First-principles data

| Crystal | Symmetry | System | Theory | Remark | Result |
|---|---|---|---|---|---|
| tetragonal Mn₂Co₄Ga₂C | I4/mmm | - | DFT (r2SCAN) | doubtful: it relaxed to a cell whose proportions differ from the given one's by over 8% | elastic modulus C13 148.3 GPa; elastic modulus C33 307.9 GPa; elastic modulus C44 105.7 GPa; highest spin moment of any atom 2.795 μ_B; Poisson's ratio (Voigt–Reuss–Hill average) 0.290; vL (polycrystal) 6.341 km/s |
| orthorhombic AuCu₂Mg | F222 | - | r²SCAN+SOC | - | computed band-gap energy 0.00 eV |
| LiNbO3-type ZnTiO₃ | R3c | Mg on the Zn site, 1/8 substitution | PBEsol+DMFT | - | highest long-lived on-site d-electron moment in the paramagnetic (PM) phase 0.025 μ_B; maximum equal-time d-shell moment 1.168 μ_B |
| tetragonal Ca₅Zn₄Ga (101) surface | P4/mmm | film thickness 3.5 Å | DFT-PBEsol | - | surface energy per unit area 0.92 J m-2 |
| monoclinic CuGaW₂O₈ | C2/c | F on the O site (next to 1 Cu and 2 W), 1/32 substitution | hybrid DFT (HSE06) | - | computed energy gap between occupied and unoccupied states 0.980 eV; net spin magnetic moment per cell 1 μ_B; highest spin moment of any atom 0.435 μ_B |
| beta-Ba₂TiO₄ | - | Br on the O site (site 1 of 4), 1/16 substitution | LAK | - | computed largest spacing between adjacent energy levels near the Fermi level 2.999 eV; computed energy gap between occupied and unoccupied states 1.358 eV |
| orthorhombic Pd₅CuGa₆ (010) surface | Cmmm | film thickness 13.0 Å | DFT (r2SCAN) | - | electron work function 4.77 eV |
| Mg3ZnCd2S3Se3 | Cm | - | DFT (r2SCAN) | - | harmonic average of the effective mass of holes over crystal directions 0.535 m0; enthalpy of mixing ΔH_mix from the Cm end members MgZnSSe and MgCdSSe -2.796 meV/atom |